{"compound": "LaGaN", "space_group": "R-3m", "method": "r²SCAN", "Ga 4p electron count per atom (filled states)": 1.8, "DOS-weighted average of E − EF over occupied Ga 4p states [eV]": -3.36, "N 2p electron count per atom (filled states)": 3.9, "DOS-weighted average of E − EF over occupied N 2p states [eV]": -3.35}
{"compound": "ScCo3GeC", "space_group": "P6/mmm", "method": "r²SCAN", "average Bader charge of Sc [e]": 1.59, "average Bader charge of Co [e]": -0.08, "average Bader charge of Ge [e]": -0.32, "average Bader charge of C [e]": -1.02}
{"compound": "La2Ir4ZnGe3", "space_group": "P-4m2", "method": "r²SCAN", "unscreened Drude plasma energy [eV]": 3.62, "minimum Drude plasma frequency over polarization directions [eV]": 2.86, "ħω of the lowest plasmon [eV]": 15.00, "solar absorptance αs (opaque) [%]": 46, "daylight transmittance of a 10 nm film [%]": 23, "hyperbolic window width [eV]": 0.00}
{"compound": "C12H34Gd2N2O26P4", "space_group": "P-1", "method": "r2SCAN+rVV10", "energy offset ΔE to the next same-spin valence band [eV]": 0.09, "energy distance to the opposite-spin VBM [eV]": 0.01}
{"compound": "La4Ag3Sb8", "space_group": "I-42m", "method": "r2SCAN+rVV10", "Vzz at the La nucleus [×10²¹ V/m²]": 3.79, "La quadrupolar asymmetry parameter ηQ": 0.42, "absolute value of eQV_zz/h at the lanthanum nucleus [MHz]": 18.9, "highest-frequency La NQR line [MHz]": 3.97}
{"compound": "NaTlAgCl3", "space_group": "P2_1/m", "method": "r2SCAN+rVV10", "Tl 6s electron count per atom (filled states)": 1.9, "VBM-referenced center of mass of the occupied Tl 6s partial DOS [eV]": -3.07, "Tl 6p electron count per atom (filled states)": 0.8, "Ag 4d electron count per atom (filled states)": 9.9, "VBM-referenced center of mass of the occupied Ag 4d partial DOS [eV]": -2.19, "Cl 3p electron count per atom (filled states)": 5.6}
{"compound": "Ti2Cu3Al", "space_group": "P6_3/mmc", "method": "r²SCAN", "single-crystal elastic constant C11 [GPa]": 250, "single-crystal elastic constant C12 [GPa]": 93.8, "single-crystal elastic constant C13 [GPa]": 82.2, "single-crystal elastic constant C33 [GPa]": 247, "single-crystal elastic constant C44 [GPa]": 66.3}
{"compound": "Sr2Pd6InSi", "space_group": "C2/m", "method": "r²SCAN", "plasma frequency ωp [eV]": 3.25, "root mean square (RMS) electron velocity on the Fermi surface [×10⁵ m/s]": 5.20, "interconnect figure of merit ρλ [×10⁻¹⁶ Ω m²]": 26.3, "lowest plasma frequency ωp [eV]": 2.79, "maximum plasma frequency [eV]": 3.64, "product of bulk resistivity and mean free path (ρ0λ) along the optimal axis [×10⁻¹⁶ Ω m²]": 21.3}
{"compound": "SrZrNbIr2", "space_group": "I-4m2", "method": "r²SCAN", "remark": "metallic, and in good metals electrons carry most of the heat", "K/μ": 2.90, "compressional wave velocity [km s⁻¹]": 4.42, "vt [km s⁻¹]": 2.15, "average speed of sound [km s⁻¹]": 2.41, "T_Debye [K]": 256, "amorphous limit of the lattice thermal conductivity [W/(m·K)]": 0.62}
{"compound": "RhPd4Pt3", "space_group": "Pmm2", "method": "r²SCAN", "magnetic Curie temperature [K]": 447, "molecular-field ordering temperature [K]": 748, "ΘCW [K]": 634, "magnon bandwidth W [meV]": 956}
{"compound": "Na3PrCl6", "space_group": "R3", "method": "HSE", "remark": "4f levels left out", "calculated energy gap [eV]": 6.41}
{"compound": "CuCoCrO4", "space_group": "P4_122", "method": "r2SCAN+U", "Co–O nearest-neighbor distance [angstrom]": 1.92, "Cu–O nearest-neighbor distance [angstrom]": 1.93, "Cr–O nearest-neighbor distance [angstrom]": 1.97}
{"compound": "Mg4Au5Ga", "space_group": "P4/mmm", "method": "r²SCAN", "interband imaginary permittivity ε″ at 3 eV": 3.5, "interband imaginary permittivity ε″ at 5 eV": 3.1}
{"compound": "Sc3C2F", "space_group": "Immm", "method": "r²SCAN", "G-modulus [GPa]": 108, "modulus of elasticity [GPa]": 255, "Poisson ratio (ν)": 0.18, "crystal density [g/cm3]": 3.84, "hydrostatic bulk modulus [GPa]": 134, "universal elastic anisotropy (AU)": 0.11}
{"compound": "Hf3Ni2Cu4", "space_group": "P-62m", "method": "r²SCAN", "ΔEf [eV atom⁻¹]": -0.31}
{"compound": "ScAlSi", "space_group": "Cmcm", "method": "r²SCAN", "G-modulus [GPa]": 73.1, "modulus of elasticity [GPa]": 177, "Poisson ratio (ν)": 0.21, "crystal density [g/cm3]": 3.22, "hydrostatic bulk modulus [GPa]": 103, "universal elastic anisotropy (AU)": 0.23}
{"compound": "Ba4ZrOs3O12", "space_group": "R-3m", "method": "r²SCAN", "Ba 5p electron count per atom (filled states)": 5.9, "VBM-referenced center of mass of the occupied Ba 5p partial DOS [eV]": -12.99, "Zr 4d electron count per atom (filled states)": 1.9, "VBM-referenced center of mass of the occupied Zr 4d partial DOS [eV]": -5.18, "Os 5d electron count per atom (filled states)": 5.7, "VBM-referenced center of mass of the occupied Os 5d partial DOS [eV]": -3.98}
{"compound": "TmWC2", "space_group": "Pnma", "method": "r²SCAN", "ΔEf [eV atom⁻¹]": -0.45}
{"compound": "Sr2Ag3Zn4Ga", "space_group": "P-4m2", "method": "r²SCAN", "G-modulus [GPa]": 14.6, "modulus of elasticity [GPa]": 40.4, "Poisson ratio (ν)": 0.38, "crystal density [g/cm3]": 6.44, "hydrostatic bulk modulus [GPa]": 57.9, "universal elastic anisotropy (AU)": 1.2}
{"compound": "LaFeC", "space_group": "C2/m", "method": "r²SCAN", "Vzz at the La nucleus [×10²¹ V/m²]": -13.1, "La quadrupolar asymmetry parameter ηQ": 0.67, "absolute value of eQV_zz/h at the lanthanum nucleus [MHz]": 65.2, "highest-frequency La NQR line [MHz]": 13.3, "Vzz at the Fe nucleus [×10²¹ V/m²]": -7.78, "Fe quadrupolar asymmetry parameter ηQ": 0.77}
{"compound": "CsRb2VCl6", "space_group": "P2_1/m", "method": "r2SCAN+U+rVV10", "magnetic moment per atom [Bohr magnetons per atom]": 0.00}
{"compound": "Nb2PdAl", "space_group": "P4/mmm", "method": "r²SCAN", "L* value": 80, "CIELAB a*": 6, "CIELAB b* (+ yellow, − blue)": -2, "CIELAB chroma C*": 7}
{"compound": "Y2Ni6B", "space_group": "Fm-3m", "method": "r²SCAN", "logarithmic derivative of the magnetic moment with respect to volume": 1.51, "hydrostatic bulk modulus [GPa]": 148}
{"compound": "Y3Fe2Co7", "space_group": "R-3m", "method": "r²SCAN", "Fe–Co nearest-neighbor distance [angstrom]": 2.42, "smallest cobalt–cobalt separation d_min [angstrom]": 2.47, "Y–Co nearest-neighbor distance [angstrom]": 2.92, "Y–Fe nearest-neighbor distance [angstrom]": 2.95}
{"compound": "Y3Rh4Zn4", "space_group": "Immm", "method": "r²SCAN", "N(EF) [per eV per atom]": 0.42}
{"compound": "La2Co2Ga", "space_group": "P4/mbm", "method": "r²SCAN", "smallest cobalt–cobalt separation d_min [angstrom]": 2.21, "Co–Ga nearest-neighbor distance [angstrom]": 2.88, "La–Co nearest-neighbor distance [angstrom]": 2.97}
{"compound": "Y2Pd3PtGe4", "space_group": "P-4m2", "method": "r²SCAN", "unscreened Drude plasma energy [eV]": 4.91, "minimum Drude plasma frequency over polarization directions [eV]": 4.06, "ħω of the lowest plasmon [eV]": 15.30, "−ε1/ε2 at 633 nm": 0.64, "solar absorptance αs (opaque) [%]": 39, "daylight transmittance of a 10 nm film [%]": 41}
{"compound": "ZrPS", "space_group": "P4/nmm", "method": "r²SCAN", "Zr 4d projected DOS at the Fermi level (states/eV per Zr atom)": 0.60, "P 3p projected DOS at the Fermi level (states/eV per P atom)": 0.14, "S 3p projected DOS at the Fermi level (states/eV per S atom)": 0.088}
{"compound": "Zr4RhPt", "space_group": "I422", "method": "r²SCAN", "mean Bader atomic volume of zirconium [Å³]": 18.1, "mean Bader atomic volume of rhodium [Å³]": 22.7, "mean Bader atomic volume of platinum [Å³]": 25.1}
{"compound": "AcPd2Al3", "space_group": "P6/mmm", "method": "r²SCAN", "ΔEf [eV atom⁻¹]": -0.82}
{"compound": "Ba2Sr3Al5Ge", "space_group": "P-6m2", "method": "r²SCAN", "interband imaginary permittivity ε″ at 3 eV": 14, "interband imaginary permittivity ε″ at 5 eV": 4.2}
{"compound": "rubidium vanadium(III) diphosphate", "space_group": "P2_1/c", "method": "r2SCAN+U", "calculated smallest direct band-gap energy Eg,dir [eV]": 1.50}